Computed values

According to transition-state theory on ωB97M-V//r2SCAN+rVV10 (no better than guessing on published processes), the initial uptake of tricarbonyl(trimethylenemethane)ruthenium with no inhibitor on Si(100)-2×1 with mixed OH/H dimers (one OH and one H each, OH all on the same side of the row) vs a-SiO2 (4.1 OH nm⁻²) (P_prec = 10 Pa) (remark: r2SCAN+rVV10 missed its lab check on sticking probabilities; first steps on ideal surfaces, not a film's selectivity; one patch of a glass that a learned potential made; the limits are for a further step that takes 1 s or no time; the reference surface relaxed to a lower form; the slab has a lower form; this approach missed its lab check on selectivity) has a lower limit of log10 of the uptake rate on hydroxylated Si over that on SiO2 (350 °C) of -7.1 and a upper limit of log10 of the uptake rate on hydroxylated Si over that on SiO2 (350 °C) of -1.6.